First-principles data

At the ωB97X-D3(BJ) level, gaseous SnF4(PH3)⁻ (doublet, in loosely held pieces, anion of: tetrafluoro(phosphine)tin) shows a zero-point vibrational energy (ZPVE) of 0.882 eV.